DFT results

[revPBE] beta-stannous telluride, (001)-oriented surface, 12.6 Å slab (remark: doubtful: the k-points may have missed a band edge, or a crossing of bands): ionization potential = 3.99 eV